Computed values

[DFT-PBEsol] In3GaP3Sb (space group Pmm2): unit-cell parameter a = 4.170 Å, cell length b = 8.414 Å, lattice constant c = 5.896 Å, ρ = 5.048 g cm⁻³, nearest-neighbor distance averaged over all atoms = 2.502 Å